SnGeSiN4 (space group Pm, No. 6), V_N^{×} defect (site 4 of 8), 28-atom supercell / DFT-LDA (remark: doubtful) / calculated widest gap near the Fermi level 1.237 eV
YInSSe2 (space group R3m, No. 160) / GLLB-SC / hole mass (harmonic mean over directions) 0.704 m_e
MgScB4 (space group Pmmm, No. 47), B_i^{×} defect, 24-atom supercell / DFT (PBE) / density of states within about 0.4 eV of the Fermi level 0.197 states/eV per atom
VW2 (space group Fmmm), (001) surface, 6.5 Å film / DFT (PBEsol) / surface energy 3.44 J/m2
RuCuBC (space group Amm2), (010) surface, 5.3 Å film / r2SCAN meta-GGA / density of states within about 0.2 eV of the Fermi level 0.704 states/eV per atom
PtCu3Al6 (space group P3m1), neutral Al-on-Cu antisite (site 2 of 3), 30-atom cell, from the pure elements / PET-OMat-S (machine-learned potential) / formation energy 1.37 eV
SrBaH4 (space group P4/mmm), (101) surface, 14.1 Å film / DFT (PBE) / ionization potential 4.03 eV
anduoite (RuAs2), (010)-oriented surface, 9.3 Å thick / HSE06 hybrid DFT (remark: doubtful: the step to a band edge, which was taken from another method's bands, may not hold here) / electron affinity 4.96 eV